Calculated properties

Calculations on B3N2P (space group I-4m2) with DFT (PBEsol) yield a polycrystalline shear modulus in the Voigt-Reuss-Hill approximation of 254.2 GPa, a polycrystalline Young's modulus (Hill) of 582.4 GPa, a c11 of 613.0 GPa, a c12 of 50.69 GPa and a c13 of 143.0 GPa.
With DFT-LDA, we obtain for rock-salt CaTe (space group Fm-3m) a polycrystalline shear modulus in the Voigt-Reuss-Hill approximation of 27.98 GPa, a polycrystalline Young's modulus (Hill) of 69.45 GPa, a c11 of 105.8 GPa, a c12 of 14.19 GPa and a c44 of 19.88 GPa.
With SevenNet-0 (machine-learned potential), we obtain for PtCoNiAl3 (space group P4mm) a polycrystalline shear modulus in the Voigt-Reuss-Hill approximation of 26.77 GPa, a polycrystalline Young's modulus (Hill) of 76.29 GPa, a c11 of 179.8 GPa, a c12 of 163.9 GPa, a c13 of 158.6 GPa and a c33 of 203.7 GPa.
With DFT (PBEsol), we obtain for rock-salt NaH a polycrystalline shear modulus in the Voigt-Reuss-Hill approximation of 20.44 GPa, a polycrystalline Young's modulus (Hill) of 47.81 GPa, a c11 of 47.80 GPa, a c12 of 12.30 GPa and a c44 of 22.45 GPa.